Simulation summary

Q: What does DFT-PBE give for CeRh2Ag [P4/mmm]?
A: The density is 10.47 g/cm³, the energy above competing phases is 16 meV/atom, the cohesive energy is 5.10 eV/atom and the states at Fermi level is 0.72 per eV per atom.

Task: estimate the DFT-r2SCAN result for Tl4CsF5 [P-1, #2].
Answer: density 6.96 g/cm³, energy above competing phases 49 meV/atom and cohesive energy 3.37 eV/atom